We ran B3LYP-D4/C-PCM on the third intermediate in the aqueous cleavage of the Si-O bond of SiF3-OSiH3 (a cluster model of SiO2) by NH2O⁻ (3 further explicit waters, etchant at 1 mol/L, associative path; at this point: adduct) and found that its Si-O bond distance (bond to the leaving group) is 1.673 Å.
When Al on Zn's site next to interstitial O in InGaZnO4 in P2/m (Ga and Zn ordered in rows, charge 0, spin 1/2, about C1 symmetry, nucleus: O with 1 Al at 1.82 Å, 1 Ga at 1.82 Å, 1 O at 2.05 Å and 1 Zn at 2.24 Å, part of the defect, 2.05 Å from the atom with the most spin) is calculated with DFT-HSE06 (remark: this charge is never the stable one), the isotropic ¹⁷O hyperfine constant A_iso is -83.2 MHz, the ¹⁷O dipolar hyperfine coupling T (A∥ = a_iso + 2T) is -71.0 MHz, the Voronoi spin population of the atom is 0.427 electrons, the PAW-sphere s spin population of the atom is 0.013 electrons and the l = 1 component of the spin population in the atom's PAW sphere is 0.369 electrons.
When an In atom (bonded to 5 O and 1 H; to 6 O without the defect; 2.19 Å from the defect) at an O vacancy holding one H (charge -1; as H on metal; the missing O was bonded to 2 In and 2 Zn; nearest metals In at 2.2 Å, In at 2.2 Å, Zn at 2.5 Å, Zn at 2.9 Å and Zn at 3.0 Å) in a-In–Ga–Zn–O with cation ratio In:Ga:Zn = 2:1:2 is calculated with DFT-r2SCAN (remark: such values missed their lab check, which had only other elements; a learned potential made the glass; it may ionize in a larger cell; metals trap two of the electrons, and in HSE06 such forms are almost never as stable as charge +1; includes a lasting rearrangement of the glass), the ¹¹⁵In nuclear quadrupole coupling constant (C_Q) is -243 MHz and the electric field gradient asymmetry parameter is 0.37.
When the aqueous cleavage of the Si-O bond of SiF2-O in the ring SiF2O(SiH2O)4 (a cluster model of SiO2) by HF2⁻ (3 extra explicit H2O, [etchant] = 1 M, associative pathway) is calculated with ωB97M-V/SMD//B3LYP-D4 (remark: this method missed its lab check), the reactant-complex free energy at 25 °C, referenced to the free reactants is 20.0 kJ mol⁻¹, the free energy of the Si–F bond-forming transition state TS1 relative to the isolated reactants at 25 °C is 23.9 kJ mol⁻¹, the relative Gibbs energy of intermediate 1 (adduct, 25 °C, separated reactants = 0) is -4.7 kJ mol⁻¹, the Gibbs free energy ΔG at 25 °C of the second transition state, in which the Si–F bond forms and hydrogen is transferred, referenced to infinitely separated reactants is 17.4 kJ mol⁻¹, the ΔG of the second intermediate vs. separated reactants (adduct, 25 °C) is -8.2 kJ mol⁻¹ and the Gibbs free energy of the third intermediate (adduct) relative to the separated reactants at 25 °C is -18.1 kJ mol⁻¹.
When the reactant complex of the gas-phase oxidative addition Ru(PhEt) + H2O → RuH(PhEt)(OH) (triplet; PhEt: ethylbenzene) is calculated with ωB97X-D3(BJ), the scissile O–H bond distance is 0.97 Å, the O–H Mayer BO (bond cleaved in the reaction) is 0.97, the d(Ru–O) for the bond formed by the reaction is 2.30 Å, the bond order (Mayer) of the Ru–O bond formed on going from reactants to products is 0.22, the d(Ru–H) for the bond formed by the reaction is 2.72 Å and the bond order (Mayer) of the Ru–H bond formed on going from reactants to products is 0.00.
When the aqueous cleavage of the Si-Si bond of SiH3-SiH3 (a cluster model of silicon) by water (helped by F⁻) (3 further explicit waters, etchant at 1 mol/L, direct path with no adduct) is calculated with ωB97M-V/SMD//B3LYP-D4 (remark: this method missed its lab check), the reactant complex (RC) electronic energy relative to infinitely separated reactants is -22.1 kJ mol⁻¹, the ΔE_elec(separated reactants → IM, bond cleaved, new group on the centre) is 44.7 kJ mol⁻¹, the second-step (3 H transfers) transition-state electronic energy relative to the reactants at infinite separation is 55.4 kJ mol⁻¹ and the electronic energy of the post-reaction complex with respect to the separated reactants is -98.0 kJ mol⁻¹.
We ran r2SCAN ΔSCF on r2SCAN+rVV10 geometries on a surface Mo atom (bonded to 2 O and 10 Mo, and to N of the adsorbate; 1.1 Å below the adsorbate-free surface's top heavy atom) beside intact adsorbed Sn(NMe2)4 on 0.5 ML O(3-fold hollow)/Mo(110)-(2×1) (coverage 0.89 × 10¹⁴ cm⁻²) (remark: its lab check passed, but had no case like this) and found that its Mo 3d5/2 XPS peak position on a Fermi-referenced binding-energy scale calibrated with one measured line is 228.36 eV, its Mo 3d5/2 BE shift from the substrate signal is 0.46 eV, its initial-state part of BE(Mo 3d5/2) − BE(substrate Mo 3d5/2) is 0.50 eV and its relaxation contribution to the Mo 3d5/2 chemical shift with respect to the substrate peak is -0.04 eV.
We ran DFT-r2SCAN on the V_O defect in rhombohedral perovskite AlLaO₃ (lowest-energy configuration for each charge state) (remark: rough, as the host's stress is far from linear; the supercell may bias an open shell's anisotropy; not checked against measurements) and found that its lowest principal elastic dipole moment at charge +1 and EF = Ev (positive sign: defect expands the lattice) is -2.8 eV, its intermediate principal component of the defect elastic dipole in charge state +1, Fermi energy at the valence-band maximum, positive for a defect that expands the host is 0.0 eV and its largest principal elastic dipole component, q = +1, Fermi level referenced to and set at the VBM (positive sign for lattice dilation) is 0.0 eV.
We ran binary-encounter-Bethe (BEB) theory on Hartree-Fock orbitals with an ωB97M-V threshold on gaseous W(OMe)4 (name: tetramethoxotungsten) (remark: not checked against measurements; its ionization threshold is unsure; Hartree-Fock's electronic state may differ from DFT's) and found that its peak electron-impact TICS is 22.0 Å² and its electron ionization (EI) cross-section peak energy is 83 eV.
When the etch step SF6(g) → 3 F (each on 1 Hf) + SF3 (near the surface, with no covalent bond to it), where the SF3 is held as a cation (SF6 breaking its S-F bond) on clean m-HfO₂(-111) (1.31 nm² surface cell) is calculated with RPBE//r2SCAN+rVV10 (remark: not checked against measurements), the ΔE_ads before reaction (negative if bound) is 0.32 eV.
When the reaction GeH4(g) → GeH3* + H* (dissociative adsorption) at the two atoms of one dimer (bare Ge and bare Ge) on otherwise Cl-saturated Ge(001)(2×1) (2.56 nm² surface cell) is calculated with r2SCAN+rVV10 (remark: not checked against measurements; other bonds change too; the product isn't quite the equation's), the reaction energy from separated reactants to product is -0.21 eV.
We ran transition-state theory on r2SCAN+rVV10 on the reaction Ru(tmm)(CO)3 → Ru(tmm)(CO)2* + CO (Ru(tmm)(CO)3 = tricarbonyl(trimethylenemethane)ruthenium) on amorphous Si₂N₂O (1.7 NH₂/nm², 3.4 OH/nm², 3.4 NH/nm²) (1.18 nm² surface unit cell, gas-phase pressure of 10 Pa) (remark: this method missed its lab check on sticking probabilities; its edge-sharing tetrahedra may be unusually reactive; one patch of a glass that a learned potential made; the slab has a lower form; with estimated vibrations) and found that its activation energy for reaction out of the adsorbed state from the Arrhenius equation at 250 °C is 1.67 eV, its base-10 logarithm of the Arrhenius A factor for reaction from the adsorbed precursor state in s⁻¹ at 250 °C is 13.3, its log10 of the forward rate constant from the adsorbed state (s⁻¹) at 250 °C is -2.7, its log10(k_rev/s⁻¹) at 250 °C is 8.8 and its log10 of the reaction probability per surface collision at 250 °C is -14.0.
We ran B2GP-PLYP-D3(BJ)//ωB97X-D3(BJ) on gaseous ScOF (name: fluorooxoscandium) (remark: not checked against measurements) and found that its ionization energy without geometry relaxation is 10.23 eV, its adiabatic ionization potential is 9.50 eV, its vertical electron affinity is 1.14 eV, its adiabatic electron affinity Eea is 1.25 eV and its anion vertical electron detachment energy (VEDE) is 1.26 eV.
When subsurface H_i beneath Al/Rh-terminated RhAl(110) (least tightly bound of 8 adsorbed H per cell (10.6 per nm²), incorporated at its most favorable site 2.15 to 4.3 Å into the slab, with the others kept on the surface) is calculated with rev-vdW-DF2, the H vibrational frequency (lowest of three modes, frozen lattice) is 580 cm^-1, the median of the three hydrogen vibration frequencies in the rigid-lattice approximation is 615 cm^-1 and the highest of the three H normal-mode frequencies in a rigid host is 1954 cm^-1.
We ran a collision-limit estimate on PBE0-D3(BJ) on the gas-phase reaction Sc(OEt)3 → Sc(OEt)2 + OEt (remark: not checked against measurements) and found that its log10 of an upper bound on the high-pressure rate constant in s⁻¹ at 200 °C is -31.0, its log10 of an upper bound on the high-pressure rate constant in s⁻¹ at 300 °C is -22.3 and its log10 of an upper bound on the high-pressure rate constant in s⁻¹ at 400 °C is -16.2.
When an I atom (in I3Si; bonded to Si; one of 3 alike) of reacted SiI4 (split into I3Si (on O) and I (with no bond to the surface)) on a-Al₂O₃ with OH coverage of 7.2 nm⁻² (coverage 0.90 × 10¹⁴ cm⁻²) is calculated with HSE06 ΔSCF on r2SCAN+rVV10 geometries (remark: not checked against measurements; one small patch, and a learned potential made the glass; the surface is metastable, as it has a lower form; other products may be lower), the ΔBE(I 3d5/2) vs. I bonded to Si in SiI₄(g) is -1.17 eV.
We ran optB88-vdW//rev-vdW-DF2 on the reaction MoH2Cp2* + H* → MoH2(Cp)* + CpH* on Si-terminated Mo3Si(110) (remark: this method puts whole depositions too far uphill) and found that its ΔE of reaction with adsorbates at infinite separation is -1.52 eV.
We ran B2GP-PLYP-D3(BJ)//ωB97X-D3(BJ) on the dissociation of gaseous ZnCl₂(OH₂) into ZnCl₂ and H₂O (remark: not checked against measurements) and found that its BDE(0 K) is 0.54 eV.
When the Au_Ga defect in monoclinic Ga₂O₃ (charge state +2, on the octahedral gallium site) is calculated with DFT-r2SCAN, the distance between Au and its nearest O neighbour is 1.99 Å, the bond-stretching force constant k between Au and its nearest O neighbor is 15.3 eV/Å², the gold–oxygen separation for the 2nd through 4th closest neighboring oxygen atoms is 2.00 Å, the bond-stretching force constant between gold and each of its 2nd to 4th closest oxygen atoms is 14.2 eV/Å², the Au–O distance (5th to 6th nearest O atoms) is 2.03 Å and the Au–O stretching force constant for the 5th to 6th nearest O atoms is 12.1 eV/Å².
We ran DFT-HSE06 on an O atom (bonded to 1 H at 0.98 Å, 1 Ga at 1.93 Å and 1 In at 2.24 Å; bonded to the added H; 6.1 Å into the amorphous In3GaZn2O8 from the interface) at Sn on In's site with added H (charge +2; 4.4 Å into the amorphous In3GaZn2O8 from the interface) in a stack of a-HfO₂-coated a-In₃GaZn₂O₈ (remark: one small model of the interface) and found that its q_IAO(O) in the ground state is -0.79 e.
When the gas-phase reaction Te(NHtBu)2 → Te(NHtBu) + NHtBu is calculated with r2SCAN-D4//PBE0-D3(BJ) (remark: not checked against measurements), the enthalpy of bond dissociation at 298 K is 184.2 kJ mol⁻¹.
We ran HSE06 on r2SCAN geometries on an O atom (bonded to 3 In and 1 Ga; 3.27 Å from the defect) at interstitial H (charge -1; as H on metal; nearest metals In at 1.9 Å, In at 1.9 Å, Ga at 2.7 Å, Zn at 3.0 Å and Zn at 3.0 Å) in a-In–Ga–Zn–O with cation ratio In:Ga:Zn = 3:1:1 (remark: such values missed their lab check; a learned potential made the glass; usually not the lowest form at this charge; includes a lasting rearrangement of the glass; the sign means little, as η is near 1) and found that its ¹⁷O NMR quadrupolar coupling parameter C_Q is 2.51 MHz.
We ran rev-vdW-DF2 on Zn(C₂H₅) adsorbed on the Ru(0001) surface (remark: this method missed its lab check) and found that its formation energy relative to Zn(s), CH₄(g) and H₂(g) is 0.63 eV.
When the gas-phase dissociative electron attachment e⁻ + HfCp(NH2)3 → Hf(NH2)3⁻ + Cp is calculated with r2SCAN-D4//ωB97X-D3(BJ) (remark: not checked against measurements), the thermochemical reaction threshold ΔE(0 K) is 4.03 eV.
We ran rev-vdW-DF2 on the reaction cyclo[C(CHCH2)CHCHCHCH]* → cyclo[C(CHCH)CHCHCHCH]* + H* on Rh(111) and found that its length of the breaking C-H bond in the transition state is 1.61 Å, its ν‡ (magnitude of the imaginary frequency, fixed slab) is 795 cm^-1, its net Bader charge of the adsorbate at the transition state is -0.33 e and its ZPE(TS) − ZPE(reactant state) is -0.17 eV.
We ran r2SCAN on r2SCAN+rVV10 geometries on a surface Ga atom (bonded to 3 As and S; 1.5 Å below the surface's top heavy atom; one of 8 alike) of GaAs(100)-(2×2), ending in As-S pairs and found that its initial-state Bader charge of Ga (no core hole) is 0.77 e and its q_Bader(Ga) with the core hole (hole charge included) is 0.70 e.
When the B_C defect in diamond (C) (defect charge -1, concentration 1e20 cm⁻³, carrier-phonon scattering not included) is calculated with HSE06 (partly with r2SCAN force constants) + T-matrix and Boltzmann transport (remark: the same calculation in r2SCAN missed its lab check on dopants that give free carriers), the drop in κ_lat at room temperature is 12 % and the additional thermal resistivity at room temperature is 0.054 m K/kW.
When polar orthorhombic (Pca21) HfO2 with Al on 12.5% of the cation sites and F on 6.25% of the anion sites (stress-free, one quasi-random Hf28Al4O60F4 cell) is calculated with DFT-HSE06 (remark: not checked against measurements; a more distorted form of the stress-free polar phase is lower), the calculated band-gap energy (counting any defect levels) is 6.21 eV.
When the W_C defect in 4H-SiC (4H structure, neutral defect, tungsten relaxed away from the hexagonal carbon site, resembling an interstitial-vacancy complex) is calculated with DFT-r2SCAN, the distance of the tungsten atom from its nominal lattice position is 1.07 Å.
When the gas-phase reaction GaH2Et → GaH + C2H6 is calculated with PBE0-D3(BJ) (remark: not checked against measurements), the reaction enthalpy change, ΔH_rxn (298 K) is 45.8 kJ mol⁻¹ and the reaction entropy at a temperature of 298 K and a pressure of 1 bar is 114 J/(mol K).
When a neutral Kr atom interacting with a neutral Au atom in vacuum (for the lowest-energy unrestricted determinant found) is calculated with scalar-relativistic r2SCAN, the excess of α over β electrons at an interatomic distance of 1.4 Å is 1, the excess of α over β electrons at an interatomic distance of 1.5 Å is 1, the excess of α over β electrons at an interatomic distance of 1.6 Å is 1, the excess of α over β electrons at an interatomic distance of 1.8 Å is 1, the excess of α over β electrons at an interatomic distance of 2 Å is 1 and the excess of α over β electrons at an interatomic distance of 2.2 Å is 1.
We ran ωB97X-D3(BJ) on gaseous H3PO4⁻ (doublet, anion of: phosphoric acid) (remark: the ion is at best metastable) and found that its zero-point energy is 1.307 eV, its harmonic wavenumber of the lowest-frequency vibration is 317 cm^-1 and its harmonic wavenumber of the highest-frequency mode is 3575 cm^-1.